compound & symmetry & case & functional & maximum PM-phase persistent d-shell moment [μB] & largest unscreened (instantaneous) d-shell local moment [μB] \\
\hline
Fe6 Ga1 Ge1 & P-6m2 & V_Fe⁰ center (site 1 of 2), periodic cell with 24 atoms & PBEsol+DMFT & 1.558 & 2.223 \\